Calculated properties

Formula; Symmetry; Theory; Zn-site Vzz [×10²¹ V/m²]
ZnGa7; Fm-3m, No. 225; r2SCAN; 0.00